Compound & Method & n-type SBH [eV] & p-type SBH [eV] & expt. \\
\hline
Mg/Si(001) interface & r2SCAN with HSE06 band edges & 0.236 & 0.883 & Mg on Si: Schottky barrier for electrons = 0.4 eV (300 K, n-type, approximate), Schottky barrier for holes = 0.56 eV (single crystal, (111) face, p-type, C-V) \\